amorphous InGaZnO4, O atom (bonded to 2 Ga and 1 Zn; 3.55 Å from the defect) at an O vacancy holding one H (charge +1; as H on metal; the missing O was bonded to 1 Ga and 2 Zn; nearest metals Zn at 1.9 Å, Zn at 2.1 Å, Ga at 2.1 Å, Zn at 2.8 Å and In at 3.3 Å); HSE06 on r²SCAN geometries (remark: such values missed their lab check; a learned potential made the glass; includes a lasting rearrangement of the glass); electric quadrupole coupling constant C_Q of the O-17 nucleus 2.73 MHz